Calculated properties

TaMo3Ir2Co2 in Fmm2 by HSE06 (remark: doubtful: the k-mesh, or the interpolation on it, may be too coarse) → density of electronic states g(E) within roughly 0.2 eV on either side of the Fermi level 0.528 states/eV per atom
Ti6C in P-31m, on the lattice of Sc6C by MS0 → density of electronic states g(E) within roughly 0.2 eV on either side of the Fermi level 0.944 states/eV per atom
Pb7Bi2 in P-31m, -1.6% biaxial strain in the (0001) plane by optB88-vdW (remark: doubtful: the k-mesh, or the interpolation on it, may be too coarse) → density of electronic states g(E) within roughly 0.2 eV on either side of the Fermi level 0.648 states/eV per atom
W2Ge in P-31m by HSE06 → density of electronic states g(E) within roughly 0.2 eV on either side of the Fermi level 0.339 states/eV per atom